With r²SCAN, we obtain for MgCo2O3 (P3m1, No. 156) (at 16 GPa) a net magnetic moment μ of 0.98 Bohr magnetons per atom.

With LAK, we obtain for HfPtSi (F-43m, No. 216) a hole effective mass (harmonic mean over directions) of 0.380 m₀, a Hill shear modulus of 73.61 GPa, a VRH Young's modulus of 192.7 GPa, an elastic constant C11 of 242.2 GPa and an elastic constant C12 of 131.4 GPa.